We ran MACE-MPA-0 (machine-learned potential) on a neutral Mg vacancy (site 1 of 2) in MgZn2O3 [R3] (24-atom cell, from the pure elements) and found that its ΔEf is 7.32 eV.